DFT results

monoclinic Ga2O3, complex of a lithium substitutional on gallium and an aluminum substitutional on gallium (Li_Ga–Al_Ga), charge -1, spin 1/2, on the Ga site with 4 O at a mean 1.84 Å and the Ga site with 6 O at a mean 2.00 Å, about C1 symmetry, nucleus: Ga with 4 O at 1.83 to 1.86 Å, 4.27 Å from the atom with the most spin
functional: r²SCAN on HSE06 geometries
remark: the isotropic part lacks core polarization; in a test radical the isotropic part was over 25% off the all-electron value
⁶⁹Ga isotropic hyperfine coupling: -4.66 MHz
anisotropic part (A∥ − a_iso)/2 of the ⁶⁹Ga hyperfine interaction: 0.23 MHz

wurtzite GaN (space group P63mc), Li on Ga's site next to Sc on Ga's site, charge 0, spin 1, about Cs symmetry, nucleus: Ga with 4 N at 1.93 to 1.94 Å, 1.94 Å from the atom with the most spin, mean of 2 alike
functional: DD-PBE0 on HSE06 geometries
remark: the isotropic part lacks core polarization
⁶⁹Ga isotropic hyperfine coupling: -49.9 MHz
anisotropic part (A∥ − a_iso)/2 of the ⁶⁹Ga hyperfine interaction: 0.76 MHz

GaAs, gold substitutional on gallium (Au_Ga), charge 0, spin 1, about C3v symmetry, nucleus: Ga with 4 As at 2.43 to 2.45 Å, 4.12 Å from the atom with the most spin, mean of 3 alike
functional: PBEsol on HSE06 geometries
remark: the ground state is unsure; sensitive to the k-mesh; rough, as it's sensitive to the k-mesh; the isotropic part lacks core polarization
⁶⁹Ga isotropic hyperfine coupling: -10.8 MHz
anisotropic part (A∥ − a_iso)/2 of the ⁶⁹Ga hyperfine interaction: -0.31 MHz

GaP, complex of a silicon substitutional on gallium and a silicon substitutional on gallium (Si_Ga–Si_Ga), charge +1, spin 1/2, about C2v symmetry, nucleus: Ga with 4 P at 2.34 to 2.37 Å, 3.86 Å from the atom with the most spin, mean of 2 alike
functional: r²SCAN on HSE06 geometries
remark: the isotropic part lacks core polarization; in a test radical the isotropic part was over 25% off the all-electron value
⁶⁹Ga isotropic hyperfine coupling: 240 MHz
anisotropic part (A∥ − a_iso)/2 of the ⁶⁹Ga hyperfine interaction: 8.87 MHz

monoclinic ZrO2 (space group P2_1/c), complex of a gallium substitutional on zirconium and a chlorine substitutional on oxygen (Ga_Zr–Cl_O), charge -1, spin 1/2, on the O site with 3 Zr at a mean 2.09 Å, about C1 symmetry, nucleus: Ga with 5 O at 1.90 to 2.11 Å and 1 Cl at 2.34 Å, part of the defect, 4.63 Å from the atom with the most spin
functional: PBEsol on HSE06 geometries
remark: this charge is never the stable one; the isotropic part lacks core polarization
⁶⁹Ga isotropic hyperfine coupling: 7.78 MHz
anisotropic part (A∥ − a_iso)/2 of the ⁶⁹Ga hyperfine interaction: -0.10 MHz

AlN, complex of a nitrogen vacancy and a gallium substitutional on aluminum (V_N–Ga_Al), charge -2, spin 1/2, about Cs symmetry, nucleus: Ga with 3 N at 2.03 to 2.06 Å, part of the defect, 2.75 Å from the atom with the most spin
functional: PBEsol on HSE06 geometries
remark: the isotropic part lacks core polarization
⁶⁹Ga isotropic hyperfine coupling: -99.3 MHz
anisotropic part (A∥ − a_iso)/2 of the ⁶⁹Ga hyperfine interaction: -5.91 MHz

diamond (C), substitutional gallium atom (Ga_C), charge +1, spin 1, about C3v symmetry, nucleus: Ga with 4 C at 1.76 to 1.82 Å, part of the defect, 1.82 Å from the atom with the most spin
functional: PBEsol on HSE06 geometries
remark: probably depends on the cell's size; the isotropic part lacks core polarization
⁶⁹Ga isotropic hyperfine coupling: -45.9 MHz
anisotropic part (A∥ − a_iso)/2 of the ⁶⁹Ga hyperfine interaction: -26.6 MHz

alpha-Al2O3 (space group R-3c), Ga on Al's site next to N on O's site, charge 0, spin 1/2, about C1 symmetry, nucleus: Ga with 1 N at 1.89 Å and 5 O at 1.90 to 2.09 Å, part of the defect, 1.89 Å from the atom with the most spin
functional: HSE06
remark: the isotropic part lacks core polarization
⁶⁹Ga isotropic hyperfine coupling: -86.0 MHz
anisotropic part (A∥ − a_iso)/2 of the ⁶⁹Ga hyperfine interaction: 4.19 MHz

ZnGaInO4 (space group P2/m), oxygen vacancy (V_O), Ga and Zn ordered in rows, charge +1, spin 1/2, on the O site with 3 In and 1 Zn at a mean 2.12 Å, about Cs symmetry, nucleus: Ga with 5 O at 1.86 to 2.13 Å, 3.59 Å from the atom with the most spin, mean of 2 alike
functional: PBEsol on HSE06 geometries
remark: this charge is never the stable one; the isotropic part lacks core polarization
⁶⁹Ga isotropic hyperfine coupling: 72.7 MHz
anisotropic part (A∥ − a_iso)/2 of the ⁶⁹Ga hyperfine interaction: 1.18 MHz